Formula	Case	Method	Remark	Oxygen-17 quadrupolar coupling C_Q [MHz]
amorphous InGaO_x (In/Ga = 1/5)	O atom (bonded to 1 In and 2 Ga; 3.80 Å from the defect) at interstitial H (charge +1; as a hydroxyl; nearest metals Ga at 2.2 Å, Ga at 2.5 Å, In at 2.6 Å, Ga at 2.8 Å and Ga at 3.0 Å)	LAK on r²SCAN geometries	such values missed their lab check; a learned potential made the glass	6.54
amorphous InZnO_x (In/Zn = 1/2)	O atom (bonded to 3 In; 3.17 Å from the defect) at an O vacancy holding two H (charge +2; as one H on metal and a hydroxyl; the missing O was bonded to 2 In and 2 Zn; nearest metals Zn at 1.9 Å, In at 2.4 Å, Zn at 2.7 Å, In at 2.7 Å and Zn at 3.1 Å)	LAK on r²SCAN geometries	such values missed their lab check; a learned potential made the glass	4.05